Simulation summary

With r2SCAN+rVV10, we obtain for zinc blende Al₀.₇₅Sc₀.₂₅N doped with Zr on 18.8% of cation sites, charge-compensated by cation vacancies on 6.25% of cation sites (stress-free, Al₂₄Sc₁₂Zr₉N₄₈ SQS supercell, one configuration) an effective coordination number of Al of 4.0, a mean bond length of Al of 1.908 Å, an effective coordination number of Sc of 4.1, a mean bond length of Sc of 2.110 Å, an effective coordination number of Zr of 4.0 and a mean bond length of Zr of 2.068 Å.
With r2SCAN+rVV10, we obtain for wz-Al₀.₇₅Sc₀.₂₅N with Zr and compensating vacancies on 12.5% and 4.17% of the cation lattice sites, respectively (stress-free, Al₂₈Sc₁₂Zr₆N₄₈ SQS supercell, one configuration) an effective coordination number of Al of 4.0, a mean bond length of Al of 1.906 Å, an effective coordination number of Zr of 4.4, a mean bond length of Zr of 2.105 Å, an effective coordination number of Sc of 4.1 and a mean bond length of Sc of 2.097 Å.
Calculations on rock-salt Al₀.₈₃Sc₀.₁₇N doped with 8.33 at.% Ga (cation basis) (stress-free, Al₃₆Sc₈Ga₄N₄₈ SQS supercell, one configuration) with r2SCAN+rVV10 yield an effective coordination number of Al of 5.9, a mean bond length of Al of 2.047 Å, an effective coordination number of Sc of 5.9, a mean bond length of Sc of 2.144 Å, an effective coordination number of Ga of 5.9 and a mean bond length of Ga of 2.086 Å.
With r2SCAN+rVV10, we obtain for strontium and tin co-doped AlN, rocksalt phase, at 4.17% and 4.17% of the cation sites, respectively (stress-free, Al₄₄Sr₂Sn₂N₄₈ SQS supercell, one configuration) an effective coordination number of Al of 5.8, a mean bond length of Al of 2.036 Å, an effective coordination number of Sn of 6.0, a mean bond length of Sn of 2.135 Å, an effective coordination number of Sr of 6.0 and a mean bond length of Sr of 2.310 Å.